- free-standing (110) slab of tetragonal (P42/nmc) Hf₀.₅Zr₀.₅O₂ with 5 cation layers, 3.6 x 3.6 x 5.2 Å reference cell for hkl, interleaved Hf and Zr planes, uncovered surfaces: r2SCAN+rVV10 (remark: not checked against measurements; the film left that phase as it relaxed, and what it became depends on the search) excess stress per face along the cell's 5.06 Å edge (positive if tensile) 1.01 N/m, excess stress per face perpendicular to the cell's 5.06 Å edge (positive if tensile) 2.92 N/m, magnitude of the shear excess stress per face along the cell's 5.06 Å edge 0.18 N/m
- isolated slab with 8 metal-atom layers built from bulk ferroelectric Pca21 ZrO₂ in the (101) orientation, polar c axis, F⁻ adsorption on the positive face and F-for-O substitution on the negative face, 2 of each per 37 Å² surface cell: r2SCAN+rVV10 (remark: not checked against measurements; includes the effect of the field from its faces' net charge) excess stress per face along the cell's 5.06 Å edge (positive if tensile) 1.36 N/m, excess stress per face perpendicular to the cell's 5.06 Å edge (positive if tensile) 3.52 N/m, magnitude of the shear excess stress per face along the cell's 5.06 Å edge 1.53 N/m